Computed values

At the DD-PBE0 on HSE06 geometries level, a vanadium interstitial defect paired with Au on a lattice site in diamond cubic silicon [Fd-3m] (charge 0, spin 1, about C3v symmetry, nucleus: Si with 4 Si at 2.32 to 2.42 Å and 1 V at 2.51 Å, 2.51 Å from the atom with the most spin, mean of 3 alike) (remark: the isotropic part lacks core polarization) shows a ²⁹Si isotropic hyperfine coupling constant of 23.3 MHz and a silicon-29 dipolar hyperfine coupling constant (A∥ − A_iso)/2 of 1.64 MHz.